| compound | symmetry | method | result |
|---|---|---|---|
| orthorhombic Pd2Au3 | Cmcm, #63 | r2SCAN meta-GGA | N(E_F) with SOC 0.29 per eV per atom |
| monoclinic ScIrGa2 | P2_1/m, #11 | r2SCAN meta-GGA | N(E_F) with SOC 0.54 per eV per atom |
| tetragonal Sr2Ni4SnAs3 | P-4m2, #115 | r2SCAN meta-GGA | N(E_F) with SOC 0.58 per eV per atom |
| orthorhombic Na3Sr7Pt2 | Cmmm, #65 | r2SCAN meta-GGA | N(E_F) with SOC 0.48 per eV per atom |
| rhombohedral Mg2PtCu3 | R-3m, #166 | r2SCAN meta-GGA | N(E_F) with SOC 0.25 per eV per atom; spin-orbit-corrected cohesive energy E_coh 3.75 eV atom⁻¹ |
| tetragonal Sr2MgPt4In3 | P-4m2, #115 | r2SCAN meta-GGA | N(E_F) with SOC 0.47 per eV per atom |
| monoclinic Ag5Au4Sn | C2/m, #12 | r2SCAN meta-GGA | N(E_F) with SOC 0.30 per eV per atom |
| tetragonal Ag12Zn3Sn | P4/mmm, #123 | r2SCAN meta-GGA | N(E_F) with SOC 0.26 per eV per atom |